Q: What does RPBE on r2SCAN+rVV10 geometries give for lone Ti atom on a substrate-free pristine GaS single layer (remark: the same calculation in r2SCAN+rVV10 missed its lab check; the highest hop lies on one face, not in the crossing)?
A: The energy at the top of the pass-through barrier, relative to the atom far from the sheet is -0.95 eV.

Task: estimate the HSE06+rVV10 on r2SCAN+rVV10 geometries result for Al/GaS monolayer with one upper-face S monovacancy (one Al atom, no substrate) (remark: the same calculation in r2SCAN+rVV10 missed its lab check).
Answer: energy at the top of the pass-through barrier, relative to the atom far from the sheet -0.11 eV and transition-state energy of through-layer migration, adatom on the pristine layer as reference 0.78 eV

Task: estimate the HSE06+rVV10 on r2SCAN+rVV10 geometries result for Sc adatom on free-standing N-doped monovacancy graphene, with the 3 atoms around the C vacancy replaced by N (remark: the same calculation in r2SCAN+rVV10 missed its lab check; the saddle is unconfirmed; an electronic state is unsure).
Answer: energy at the top of the pass-through barrier, relative to the atom far from the sheet -3.25 eV and transition-state energy of through-layer migration, adatom on the pristine layer as reference -2.05 eV

Q: What does rev-vdW-DF2 on r2SCAN+rVV10 geometries give for Ir on free-standing 1L h-BN with an H-passivated single-ring hexavacancy, one H on each of its 6 edge atoms (remark: the same calculation in r2SCAN+rVV10 missed its lab check; the top is a crossing of two electronic states)?
A: The energy at the top of the pass-through barrier, relative to the atom far from the sheet is -1.56 eV and the transition-state energy of through-layer migration, adatom on the pristine layer as reference is -0.57 eV.